Task: estimate the MACE-MPA-0+D3(BJ) (machine-learned potential) result for Bi2 Br1 Ca2 I1 O4 (Pm, no. 6).
Answer: alloy formation enthalpy from the Cmcm parent compounds CaBiO2I and CaBiO2Br 6.284 meV per atom